{"compound": "Sn5As6", "space_group": "R3m", "system": "no spin", "method": "r²SCAN", "density ρ [g cm⁻³]": 6.14, "cohesive energy E_c [eV/atom]": 3.05, "DOS(E_F) [per eV per atom]": 0.168}
{"compound": "Sc3IrV4O16", "space_group": "C2/m, No. 12", "method": "r2SCAN+U", "atomic volume [A^3/atom]": 12.8}
{"compound": "Ca3La2Cu6", "space_group": "R-3m, No. 166", "method": "r2SCAN+rVV10", "density ρ [g cm⁻³]": 4.72, "energy relative to the most stable decomposition products [meV/atom]": 24, "cohesive energy E_c [eV/atom]": 3.73, "DOS(E_F) [per eV per atom]": 0.65}
{"compound": "Mg2Mn2Ta2O9", "space_group": "P-3c1, No. 165", "method": "HSE", "calculated smallest direct band-gap energy E_g,dir [eV]": 4.63, "density ρ [g cm⁻³]": 6.53, "energy relative to the most stable decomposition products [meV/atom]": -2}
{"compound": "calcium magnesium orthosilicate olivine", "method": "r2SCAN's harmonic phonons", "zero-point renormalization of the band gap at fixed lattice parameters (r2SCAN phonons) [meV]": -665, "ΔE_g(300 K) at fixed lattice parameters with r2SCAN phonons [meV]": -785}
{"compound": "Ba2GaTaO6", "space_group": "Fm-3m, No. 225", "method": "r²SCAN", "static dielectric constant": 28.3}
{"compound": "ordered MgSe0.75S0.25", "space_group": "Pm-3m, No. 221", "method": "G0W0 with spin-orbit coupling", "calculated energy gap [eV]": 3.63}
{"compound": "CaAlGeN3", "space_group": "Cc, No. 9", "method": "r2SCAN+rVV10", "shear modulus μ [GPa]": 84, "Young's modulus E [GPa]": 216}
{"compound": "KAlSi4Te10", "space_group": "I-4, No. 82", "method": "r²SCAN", "formation energy from the elements [eV/atom]": -0.29}
{"compound": "Ti32CuC12N16", "space_group": "R32, No. 155", "system": "no spin", "method": "r²SCAN", "formation energy from the elements [eV/atom]": -1.48}
{"compound": "HfPd5Bi2(001) surface", "space_group": "I4/mmm, No. 139", "method": "r²SCAN", "surface energy σ [J m-2]": 0.13}
{"compound": "cubic double perovskite barium zinc tungstate(331) surface", "method": "r²SCAN", "surface energy σ [J m-2]": 1.09}
{"compound": "ordered Mg0.75Zn0.25Se", "space_group": "I-42m, No. 121", "method": "r2SCAN+rVV10, without spin-orbit coupling, over all directions", "electron effective mass [m_0]": 0.20}
{"compound": "Sr2(SeO4)2·H2O", "space_group": "P3121", "method": "r²SCAN", "remark": "with most of the surface rearranged", "weighted surface energy of the Wulff shape [J m-2]": 0.36, "percentage of total facet area from the dominant form in the equilibrium morphology [%]": 78, "flatness of the equilibrium crystal shape": 1, "crystal elongation from the Wulff construction": 2.06, "Wadell sphericity of the Wulff polyhedron": 0.82, "formation energy ΔE_f for a 5 nm crystallite [eV/atom]": -1.625}
{"compound": "La6WO12", "space_group": "R-3, No. 148", "method": "r2SCAN+rVV10, without spin-orbit coupling, averaged at 300 K, over all directions", "mean hole effective mass m_h* [m_0]": 5.46}
{"compound": "KLaCu2Sb2S6", "space_group": "Pmn21, No. 31", "method": "an optimally tuned hybrid with spin-orbit coupling", "calculated energy gap [eV]": 2.05}